Calculated properties

HSE06-D3(BJ)//r²SCAN+rVV10 run on amorphous MoO3 with 4.1 OH per nm² (a model of molybdenum's native oxide), carrying the product of Ru(chd)(CO)3 → Ru(chd)(CO)2* + CO, H2 adsorbed, 1.46 nm² supercell (remark: not checked against measurements; its electronic state is in doubt; one patch of a glass that a learned potential made; the precursor's own reaction is doubtful) finished: molecular adsorption energy (negative if bound) = -0.10 eV
r²SCAN+rVV10 run on bare RuO2(110) surface, tetrakis(dimethylamido)hafnium adsorbed, 1.18 nm² supercell (remark: r2SCAN+rVV10's magnetism here may be an artefact) finished: molecular adsorption energy (negative if bound) = -4.79 eV